Computed values

We ran PBE on a 2D sheet of manganese diiodide (MnI2) and found that its E_vac − E_VBM is 5.50 eV.